Computed values

| Compound | Space group | System | Method | Result |
|---|---|---|---|---|
| BaSr3Sn2S8 | C2 | - | BEEF-vdW | E_f -1.53 eV per atom |
| BeZnGe₂As₄ | I4̄, no. 82 | - | SevenNet-l3i5+D3(BJ) (machine-learned potential) | Hill-averaged shear modulus G_H 25.47 GPa; aggregate Young's modulus Y (VRH) 68.57 GPa; second-order elastic constant C11 96.40 GPa; second-order elastic constant C12 63.29 GPa; second-order elastic constant C13 62.05 GPa; second-order elastic constant C33 102.0 GPa |
| BaCaZn | P4/nmm | - | PET-OMAD-S (machine-learned potential) | cell volume per atom 34.1 Å^3/atom |
| Pt₂Pd₂Zn | Immm, no. 71 | - | rev-vdW-DF2 | DOS within ~0.2 eV of E_F 1.050 states/eV per atom |
| InGaBP₃ | P3m1, no. 156 | ε_biax = +0.5% in the (0001) plane | WC | calculated band gap E_g 0.19 eV |
| Ca₂AgPtIn₄ | Amm2, no. 38 | - | DFT-r2SCAN | E_f -0.62 eV per atom |
| MgZnGa | P6₃/mmc, no. 194 | - | DFT-r2SCAN | softest optical mode frequency at q = 0 (negative if unstable) -44.81 1/cm |
| ordered Mg₀.₈Hg₀.₂Te | R3m, no. 160 | - | r²SCAN+D3(BJ)-ATM | calculated band gap E_g 1.14 eV |